Task: estimate the HSE06 hybrid DFT result for substitutional cobalt on the silicon site in 4H-silicon carbide (4H, q = -1, S = 2, Si(h) site, approx. Cs symmetry) (remark: the ground state is unsure).
Answer: sum of C atomic spin populations 0.93 electrons, sum of Co atomic spin populations 2.84 electrons and sum of Si atomic spin populations 0.23 electrons